{"formula": "CsAlH4", "sg": "F-43m", "xc": "DFT (PBEsol)", "ε(0)": 6}